Calculated properties

orthorhombic TiBeGe [#62] / r²SCAN / density 5.51 g/cm³ / energy above competing phases -16 meV/atom / cohesive energy 4.61 eV/atom / states at Fermi level 0.18 per eV per atom
Sb4Se3 [R-3m] / GGA-PBE / density 5.83 g/cm³ / energy above competing phases 10 meV/atom / cohesive energy 2.84 eV/atom / states at Fermi level 0.03 per eV per atom
SiAs2O4 [P42/m] / r²SCAN / density 2.80 g/cm³ / energy above competing phases 239 meV/atom / cohesive energy 4.77 eV/atom
tetragonal NbCoB [#129] / r²SCAN / density 8.17 g/cm³ / energy above competing phases 96 meV/atom / cohesive energy 6.25 eV/atom / states at Fermi level 0.75 per eV per atom
orthorhombic NdTe₂Se [#63] / rev-vdW-DF2 / density 6.84 g/cm³ / energy above competing phases -16 meV/atom / states at Fermi level 0.18 per eV per atom
tetragonal Ti₂Sb [#139] / r²SCAN / density 6.36 g/cm³ / energy above competing phases -24 meV/atom / cohesive energy 4.52 eV/atom / states at Fermi level 0.73 per eV per atom
tetragonal MgIn₂S₄ (magnesium indium sulfide) [#82] / GGA-PBE / density 3.44 g/cm³ / energy above competing phases 20 meV/atom / cohesive energy 3.44 eV/atom [measured: MgIn2S4 (spinel, Fd-3m): density 4.132 g/cm³ (X-ray density)]
monoclinic La₂NiTcO₆ [#14] / r²SCAN+U / density 7.04 g/cm³ / energy above competing phases -43 meV/atom
orthorhombic Rb₂AuBi [#63] / r²SCAN+rVV10 / density 6.28 g/cm³ / energy above competing phases -28 meV/atom / cohesive energy 2.49 eV/atom
rhombohedral Cd₂ZnTe₃ [#160] / rev-vdW-DF2 / density 5.63 g/cm³ / energy above competing phases 18 meV/atom
tetragonal Hf₂Ti₂Nb₂Mo₃ [#139] / GGA-PBE / density 9.56 g/cm³ / energy above competing phases 40 meV/atom / cohesive energy 6.30 eV/atom / states at Fermi level 1.19 per eV per atom
rhombohedral Mg₂MnWO₆ [#146] / r²SCAN+U / density 5.89 g/cm³